At the r2SCAN meta-GGA level, an O atom (bonded to 1 In, 1 Ga and 1 Zn; 3.29 Å from the defect) at an O vacancy with one H 3.6 Å away (charge -1; as H on metal; the missing O was bonded to 2 In, 1 Ga and 1 Zn; the metals nearest to the vacant site are Zn at 1.8 Å, In at 1.8 Å, Zn at 2.5 Å, In at 2.7 Å and In at 3.5 Å) in amorphous multicomponent oxide with In, Ga and Zn cations in a mole ratio of 4:1:1 (remark: not checked against measurements; a learned potential made the glass; it may ionize in a larger cell; metals trap two of the electrons, and in HSE06 such forms are almost never as stable as charge +1; without the cell's charged background, about 0.2 eV higher per unit of positive charge; with the core hole its sign may differ) shows an initial-state O 1s binding-energy shift (relative to its element's mean in the defect-free film) of 0.06 eV and an initial-state O 1s binding-energy shift (relative to the same atom without the defect) of -0.24 eV.

According to r2SCAN+rVV10//rev-vdW-DF2, the reaction HCl* → Cl* + H* on Si-terminated MnP-type RhSi(011) (axes b < a < c) precovered with 8.8 Cl per nm² (cell cross-section 1.58 nm^2) (remark: not checked against measurements) has a reaction energy (each species adsorbed separately) of -0.66 eV.

At the r2SCAN+rVV10 on rescaled r2SCAN geometries level, interstitial P in RhAl (rhodium aluminide) (Pm-3m) (P_P2 = 1 bar, solid solution only, compounds not considered) (remark: not checked against measurements; the small cell strains the interstitial, raising its energy) shows a log10 of the solubility in P atoms per host atom (100 °C) of -70.2, a log10 of the solubility in P atoms per host atom (400 °C) of -40.8 and a log10 of the solubility in P atoms per host atom (800 °C) of -27.1.

According to r2SCAN+rVV10, a vacuum-separated ZrO2 (101) slab containing 8 cation planes and constructed from the non-centrosymmetric orthorhombic structure (space group Pca2_1) (top and bottom surfaces each with 1 NH replacing oxygen per 37 Å² cell, polar direction c) (remark: not checked against measurements; it may have no barrier to the lower form; only metastable) has a change from the bulk in the spacing between cation layers 3 and 4 (counted from the polarization's positive face) of -3.6 %, a change from the bulk in the spacing between cation layers 4 and 5 (counted from the polarization's positive face) of 1.7 %, a change from the bulk in the spacing between cation layers 5 and 6 (counted from the polarization's positive face) of 1.3 % and a change from the bulk in the spacing between cation layers 6 and 7 (counted from the polarization's positive face) of 4.7 %.

At the HSE06 hybrid DFT level, nitrogen substituting for oxygen near the interface of amorphous HfO2 on amorphous In3GaZn2O8 (site with 1 Ga, 1 Hf and 1 Zn neighbors in amorphous In3GaZn2O8, 0.5 Å away from interface 1) (remark: one site in one model) shows a net spin moment (charge state +2) of 1 μB, a length of the N atom's shortest bond, to O (charge state +2) of 1.302 Å, an intrinsic atomic orbital (IAO) charge of the N atom (charge state +2) of -0.49 e and a largest Hirshfeld spin of one atom, on N (charge state +2) of 0.45 μB.

At the harmonic transition-state theory on RPBE//rev-vdW-DF2 level, RhCl(CO)2(ads) → Rh(CO)2(ads) + Cl(ads) on Rh(211) at a Cl precoverage of 5.6 nm⁻² (cell cross-section 1.07 nm^2) (remark: any barrier to entering the layer is left out; no saddle, and the path may rise further; may be too fast, as any rise to the separated fragments isn't counted) shows a log10 of the reaction probability per collision from the gas (300 °C, if the layer doesn't block it) of -0.5.

At the r2SCAN+rVV10 level, MoS2 (moly disulfide) (P63/mmc) (2H polytype, [10-10] uniaxial tension, all other stress components zero) shows a transverse strain (along [-12-10], at 15% tensile strain) of -3.1 %, a transverse strain (along [-12-10], at 17.5% tensile strain) of -3.5 %, a transverse strain (along [-12-10], at 20% tensile strain) of -3.9 %, a transverse strain (along [-12-10], at 22.5% tensile strain) of -4.3 %, a transverse strain (along [-12-10], at 25% tensile strain) of -4.6 % and a transverse strain (along [-12-10], at 27.5% tensile strain) of -4.8 %.

According to DFT (PBEsol), SiC (F-43m) (in tension along [211], other stresses relaxed) (remark: the same calculation in r2SCAN missed its lab check) has an ideal tensile strength (first peak of the true stress) of 50.7 GPa.